Computed values

bare cubic TaN(100), distorted, Si atom (bonded to 3 H and Si, and to N of the surface) of intact adsorbed Si2H6, coverage 0.65 per nm²; r2SCAN+rVV10 (remark: the thin slab distorts; the surface is metastable, as it has a lower form; at best metastable, as a reacted form is lower); shortest bond length Si-H: 1.56 Å; longest bond length Si-H: 1.71 Å; bond length Si-Si: 2.35 Å; bond length Si-N (to the surface): 1.75 Å; height above the adsorbate-free surface's top heavy atom: 1.2 Å
fluorine-terminated m-HfO2(001) with a bridging F density of 7.6 nm⁻², Si atom (bonded to 3 H and Si; 2.7 Å above the adsorbate-free surface's top heavy atom) of intact adsorbed Si2H6, surface coverage 0.95 nm⁻²; r2SCAN+rVV10 (remark: one of several forms of this termination; the surface is metastable, as it has a lower form); shortest bond length Si-H: 1.48 Å; longest bond length Si-H: 1.49 Å; bond length Si-Si: 2.34 Å